Calculated properties

Task: estimate the r²SCAN+rVV10 result for amorphous 84SiO$_{2}$–16BaO (mol%) (remark: a learned potential made the glass).
Answer: mass density ρ$_{m}$ 2.898 g/cm^3, tensile modulus 56.1 GPa, average coordination number of the cations 4.51, average bond length 1.942 Å and E$_{form}$ -3.04 eV/atom

Q: What does r²SCAN+rVV10 give for amorphous 23.9In$_{2}$O$_{3}$–21Al$_{2}$O$_{3}$–31.9SnO$_{2}$–23.2ZnO (mol%) (remark: a learned potential made the glass)?
A: The mass density ρ$_{m}$ is 5.651 g/cm^3, the tensile modulus is 118 GPa, the average coordination number of the cations is 5.12, the average bond length is 2.020 Å and the E$_{form}$ is -2.14 eV/atom.

Q: What does DFT-r2SCAN give for amorphous Fe$_{48}$P$_{25}$Co$_{22}$Si$_{5}$ (remark: a learned potential made the glass)?
A: The mass density ρ$_{m}$ is 7.091 g/cm^3, the average coordination number is 11.7, the average bond length is 2.516 Å and the E$_{form}$ is -0.188 eV/atom.

Q: What does r²SCAN+rVV10 give for amorphous 90ZrO$_{2}$–5GeO$_{2}$–5HfO$_{2}$ (mol%) (remark: a learned potential made the glass)?
A: The mass density ρ$_{m}$ is 5.687 g/cm^3, the tensile modulus is 139 GPa, the average coordination number of the cations is 6.50, the average bond length is 2.130 Å and the E$_{form}$ is -3.56 eV/atom.

Task: estimate the a learned potential result for amorphous Ge25Si8Se67.
Answer: ρ$_{mass}$ 3.750 g/cm^3, number of atoms per unit volume 30.81 atoms/nm³ and average coordination number 2.661

Q: What does r²SCAN+rVV10 give for amorphous 76In$_{2}$O$_{3}$–24Ga$_{2}$O$_{3}$ (mol%) (remark: a learned potential made the glass)?
A: The mass density ρ$_{m}$ is 6.542 g/cm^3, the tensile modulus is 108 GPa, the average coordination number of the cations is 5.42, the average bond length is 2.111 Å and the E$_{form}$ is -1.82 eV/atom.

Q: What does r²SCAN+rVV10 give for amorphous Si$_{33}$As$_{9}$Te$_{58}$ (remark: a learned potential made the glass)?
A: The mass density ρ$_{m}$ is 4.377 g/cm^3, the tensile modulus is 18.7 GPa, the average coordination number is 2.77, the average bond length is 2.527 Å and the E$_{form}$ is 0.0333 eV/atom.

Q: What does r²SCAN+rVV10 give for amorphous Ta40Nb30Ti30 oxide (remark: a learned potential made the glass)?
A: The mass density ρ$_{m}$ is 5.660 g/cm^3, the tensile modulus is 100 GPa, the average coordination number of the cations is 5.78, the average bond length is 1.967 Å and the E$_{form}$ is -3.04 eV/atom.

Q: What does r²SCAN+rVV10 give for amorphous 60In$_{2}$O$_{3}$–32WO$_{3}$–8SnO$_{2}$ (mol%) (remark: a learned potential made the glass)?
A: The mass density ρ$_{m}$ is 6.999 g/cm^3, the tensile modulus is 98.4 GPa, the average coordination number of the cations is 5.64, the average bond length is 2.098 Å and the E$_{form}$ is -1.92 eV/atom.

Task: estimate the r²SCAN+rVV10 result for amorphous 65.5In$_{2}$O$_{3}$–11.5Al$_{2}$O$_{3}$–23HfO$_{2}$ (mol%) (remark: a learned potential made the glass).
Answer: mass density ρ$_{m}$ 6.832 g/cm^3, tensile modulus 119 GPa, average coordination number of the cations 5.56, average bond length 2.113 Å and E$_{form}$ -2.24 eV/atom

Q: What does DFT-r2SCAN give for amorphous Mo$_{47}$N$_{33}$Ti$_{20}$ (remark: a learned potential made the glass)?
A: The mass density ρ$_{m}$ is 7.759 g/cm^3, the average coordination number is 10.2, the average bond length is 2.618 Å and the E$_{form}$ is -0.495 eV/atom.

Task: estimate the r²SCAN+rVV10 result for amorphous Si$_{0.73}$B$_{0.27}$O$_{0.894}$N$_{0.647}$ (remark: a learned potential made the glass).
Answer: mass density ρ$_{m}$ 2.475 g/cm^3, tensile modulus 117 GPa, average coordination number of the cations 3.68, average bond length 1.626 Å and E$_{form}$ -1.97 eV/atom